Rh2 Si1 (Pnma) (stoichiometric composition) was studied in RPBE + transition-state theory with r2SCAN vibrations (remark: the same calculation in r2SCAN missed its lab check on diffusion in compounds; a lower path may exist), where its activation energy for net-transport (non-tracer) diffusion of Rh along the c axis at 300 °C equals 2.72 eV, its log₁₀ of the c-axis Rh diffusivity for net mass transport (not the tracer diffusivity) in cm²/s at 100 °C equals -37.3, its log₁₀ of the c-axis Rh diffusivity for net mass transport (not the tracer diffusivity) in cm²/s at 300 °C equals -24.4 and its log₁₀ of the c-axis Rh diffusivity for net mass transport (not the tracer diffusivity) in cm²/s at 400 °C equals -20.9.

Within RPBE + transition-state theory with r2SCAN vibrations, Rh1 Si1 (Pnma) (stoichiometric composition) (remark: the same calculation in r2SCAN missed its lab check on diffusion in compounds; a lower path may exist) is found to have an activation energy for net-transport (not tracer) diffusion of Rh along the a axis at 300 °C of 4.35 eV, a log₁₀(Da / cm² s⁻¹) for net Rh transport at 100 °C (non-tracer) of -58.4, a log₁₀(Da / cm² s⁻¹) for net Rh transport at 300 °C (non-tracer) of -38.0 and a log₁₀(Da / cm² s⁻¹) for net Rh transport at 400 °C (non-tracer) of -32.3.